Simulation summary

Q: What does r2SCAN give for tetragonal Pt3Pd5 in I-4m2?
A: The DOS near EF (about ±0.2 eV) is 1.798 states/eV per atom.

Q: What does PBEsol give for trigonal V2IrNi2Si4 in P3m1?
A: The DOS near EF (about ±0.2 eV) is 0.541 states/eV per atom, the DOS spin polarization near EF is 36.09 % and the maximum site-projected spin moment is 0.621 μB.

Q: What does r2SCAN+D3(BJ)-ATM+SOC give for cubic Rh7Ag in Fm-3m?
A: The DOS near EF (about ±0.2 eV) is 1.451 states/eV per atom.

Task: estimate the PBEsol result for delta-WN in P-6m2 (+4.5% uniaxial strain along [0001], other dimensions held).
Answer: DOS near EF (about ±0.2 eV) 0.553 states/eV per atom, avg. Fermi velocity vF 6.863 10⁵ m/s, strain energy Es 41.36 meV/atom and uniaxial normal stress (compression negative) 29.11 GPa

Q: What does SG4 give for rhombohedral Rh2Pd3 in R-3m?
A: The DOS near EF (about ±0.2 eV) is 1.715 states/eV per atom.

Q: What does r2SCAN give for orthorhombic La2Ni3 in Cmce (uniaxial [001] strain of +2%, laterally clamped)?
A: The DOS near EF (about ±0.2 eV) is 0.819 states/eV per atom, the strain energy Es is 2.142 meV/atom and the uniaxial normal stress (compression negative) is 1.970 GPa.

Q: What does revTPSS give for tetragonal La5As4Bi in I4/mmm (under uniaxial strain of -3% in the [110] direction)?
A: The DOS near EF (about ±0.2 eV) is 0.107 states/eV per atom, the strain energy Es is 15.13 meV/atom and the uniaxial normal stress (compression negative) is -5.451 GPa.

Q: What does r2SCAN+SOC give for orthorhombic Sr2AuIn in Amm2?
A: The DOS near EF (about ±0.2 eV) is 0.748 states/eV per atom and the avg. Fermi velocity vF is 3.995 10⁵ m/s.

Task: estimate the r2SCAN-L result for monoclinic TiNi5 in C2/m.
Answer: DOS near EF (about ±0.2 eV) 1.042 states/eV per atom

Q: What does BEEF-vdW give for Ni3Sn-type Ni3In (pressure: 8 GPa)?
A: The DOS near EF (about ±0.2 eV) is 1.080 states/eV per atom, the DOS spin polarization near EF is -40.46 % and the maximum site-projected spin moment is 0.163 μB.

Task: estimate the HSE06+D3(BJ) result for monoclinic HfSn2Te6 in C2/m (under uniaxial strain of -1.5% in the [001] direction) (remark: doubtful).
Answer: DOS near EF (about ±0.2 eV) 0.293 states/eV per atom

Task: estimate the BLYP result for tetragonal TaMo7 in P4/mmm.
Answer: DOS near EF (about ±0.2 eV) 0.558 states/eV per atom

Q: What does SCAN give for orthorhombic AuPd2Sn2 in Pmma?
A: The DOS near EF (about ±0.2 eV) is 0.370 states/eV per atom.

Task: estimate the PBEsol result for FeB-type zirconium monogermanide (pressure: 4 GPa).
Answer: DOS near EF (about ±0.2 eV) 0.229 states/eV per atom

Q: What does vdW-DF3-opt1 give for trigonal Au2In2Sb in P-3m1 (remark: doubtful)?
A: The DOS near EF (about ±0.2 eV) is 0.388 states/eV per atom.

Q: What does r2SCAN give for cubic Nd3FeSn in Pm-3m (remark: doubtful)?
A: The DOS near EF (about ±0.2 eV) is 2.301 states/eV per atom, the DOS spin polarization near EF is 90.12 % and the maximum site-projected spin moment is 3.092 μB.